Calculations on PtVO4 (Pc) with r2SCAN+U yield a calculated band gap of 0.61 eV.

Calculations on InGeSe (R-3m) with HSE06+D3 yield a calculated band gap of 0.84 eV.

With r2SCAN, we obtain for MgPdCu2AuBi (Cm) a calculated band gap of 0.00 eV.

Calculations on Ta4CoGe (P4/mcc) with r2SCAN yield a calculated band gap of 0.00 eV.